Computed values

DFT (r2SCAN) predicts that tetragonal ordered Sr₀.₅Ca₀.₅O in I4₁/amd, #141 has a ratio of bulk to shear moduli (K/G) of 1.52, a vl of 6.74 km/s, a transverse sound velocity of 3.99 km/s, an average sound speed v_avg of 4.42 km/s, a Debye temperature of 528 K and a κL,min of 1.3 W/mK.

r²SCAN+U predicts that tetragonal NiPtHfO₆ in P4₂nm, #102 has a ratio of bulk to shear moduli (K/G) of 2.29, a vl of 5.57 km/s, a transverse sound velocity of 2.93 km/s, an average sound speed v_avg of 3.27 km/s, a Debye temperature of 435 K and a κL,min of 1.3 W/mK.

DFT (r2SCAN) predicts that hexagonal CaLa₂Cu₆ in P6/mmm, #191 (remark: metallic, and in good metals electrons carry most of the heat) has a ratio of bulk to shear moduli (K/G) of 4.08, a vl of 3.74 km/s, a transverse sound velocity of 1.61 km/s, an average sound speed v_avg of 1.82 km/s, a Debye temperature of 198 K and a κL,min of 0.52 W/mK.

DFT (r2SCAN) gives tetragonal AgCu₂PS₄ in I-42m, #121 a ratio of bulk to shear moduli (K/G) of 3.07, a vl of 5.03 km/s, a transverse sound velocity of 2.40 km/s, an average sound speed v_avg of 2.70 km/s, a Debye temperature of 304 K and a κL,min of 0.78 W/mK.